Crystal; Symmetry; Case; Method; Remark; Result
tetragonal GeSi2; I41/amd; -; RS-DDH; -; "theoretical widest gap near the Fermi level 0.890 eV; theoretical gap between filled and empty levels 0.890 eV"
trigonal Mo3N4Nb; P3m1; substitutional C on the N site (site 4 of 8), 12.5% C; HISS; -; density of states within about 0.4 eV of the Fermi level 0.280 states/eV per atom
triclinic GaIn4P2Sb3; P1; substitutional Zn on the In site (site 1 of 4), 1 in 16; mBEEF; doubtful: it includes the strain energy of another functional's geometry; substitution energy 0.4 eV
La2Ni4GeP3; P-4m2; Sb substituting for Ge, 1 in 4; optB88-vdW; doubtful: it includes the strain energy of another functional's geometry; substitution energy 0.8 eV
La2SSeTe4; -; two-dimensional (2D) nanosheet; r2SCAN+SOC; doubtful; work function 4.9 eV
hexagonal LaSiZn; P63/mmc; (11-20) surface, 8.3 Å film; BLYP; -; density of states within about 0.2 eV of the Fermi level 0.686 states/eV per atom
cubic Ni2O4Si; Fd-3m; substitutional Au on the Ni site, 1 in 16; r²SCAN; -; "lattice constant a 8.092 Å; mean distance from the doped site to its 6 nearest neighbours 2.257 Å; change in volume per atom 1.893 %"
rhombohedral CuK4RbSb2; R-3m; -; SCAN+rVV10; -; hole mass (harmonic mean over directions) 0.919 m_e
monoclinic Br4RbSTa; C2; neutral Br vacancy (2-fold site), 28-atom cell, from the pure elements; TM; doubtful: it includes the strain energy of another functional's geometry; formation energy 3.0 eV
tetragonal Ge2Ni2Np; I4/mmm; (100) surface, 8.0 Å film; PBEsol+SOC; not the ground state; work function 4.1 eV
2H-S2Sn; P-3m1; substitutional Cd on the Sn site, 1 in 9; rVV10; -; substitution energy 1.6 eV
rhombohedral AsGaSZn; R3m; (11-20) surface, 17.6 Å film; r²SCAN; -; theoretical smallest direct gap 1.815 eV
cubic CMg2; Fm-3m; -; PBEsol; -; lattice constant a 5.424 Å
monoclinic Cd2Hg2S2SeTe; Cm; -; Stillinger-Weber (force field); -; volume 28 Å³ per atom
monoclinic Fe7Ni3; C2/m; -; r²SCAN; -; "density of states within about 0.2 eV of the Fermi level 0.751 states/eV per atom; spin polarisation near the Fermi level -65.88 %; largest spin moment on one atom 2.782 μB"
MgHg2ZnTe4; R3m; (11-20) surface, 9.0 Å film; HLE16; -; electron affinity 5.0 eV
orthorhombic GaN5Sc3Y; Imm2; -; PBEsol; -; volume 12 Å³ per atom
monoclinic BaSb3; C2/m; substitutional Sn on the Sb site (3-fold site), 1 in 24; LDA; -; density of states within about 0.4 eV of the Fermi level 0.204 states/eV per atom
rock-salt PbSe; -; substitutional Br on the Se site, 1 in 16; r2SCAN+rVV10+SOC; doubtful: it includes the strain energy of another functional's geometry; substitution energy -0.3 eV
monoclinic In3S2Se2; C2/m; (001) surface, 13.3 Å film; r2SCAN+SOC; -; density of states within about 0.2 eV of the Fermi level 0.195 states/eV per atom
Ga8P7As; R3; -; PBEsol+D3; -; theoretical gap between filled and empty levels 0.133 eV
monoclinic PtS9SeSn4; Cm; two-dimensional (2D) nanosheet, 2 layers; HSE06+D3(BJ); doubtful; electron affinity 4.8 eV
β-Nb2C; P-31m; Mn substituting for Nb, 1 in 18; MACE-MPA-0 (machine-learned potential); -; substitution energy 0.9 eV
trigonal AlGa3S2Se2; P3m1; -; GW (G0W0@PBEsol); -; "theoretical widest gap near the Fermi level 2.018 eV; theoretical gap between filled and empty levels 2.018 eV"